1. gas-phase reaction HfF4 + HI → HfF3I + HF: PBE0-D3(BJ)//ωB97X-D3(BJ) (remark: the same calculation in ωB97M-V missed its lab check on activation energies; the saddle lies below the separated products) Δ‡H at 298 K (singlet PES, referenced to separated reactants) 20.5 kJ mol⁻¹
2. gas-phase reaction VH4 + NH3 → VH3(NH2) + H2: ωB97M-V//PBE0-D3(BJ) (remark: not checked against measurements; the reactants first form a complex; the barrier from the reactants' complex may be much higher) single-step enthalpy barrier at 298 K from separated reactants -41.6 kJ mol⁻¹, one-step Gibbs activation energy at 298 K and 1 bar with respect to the free reactants 0.0 kJ mol⁻¹, one-step Gibbs activation energy at 500 K and 1 bar with respect to the free reactants 29 kJ mol⁻¹, one-step Gibbs activation energy at 700 K and 1 bar with respect to the free reactants 57 kJ mol⁻¹
3. gas-phase reaction BiH2(vinyl) → BiH + C2H4: ωB97M(2)//PBE0-D3(BJ) (remark: not checked against measurements; the products need a change of spin) enthalpy of activation at 298 K (one step) 121.0 kJ mol⁻¹
4. gas-phase reaction Al(CH3CH(CH2)CH3)I2 → AlHI2 + CH3C(CH2)CH3: r2SCAN+rVV10//PBE0-D3(BJ) (remark: the same calculation in ωB97M-V missed its lab check on main-group barriers; the saddle lies below the separated products) activation enthalpy at 298 K (one step) 91.4 kJ mol⁻¹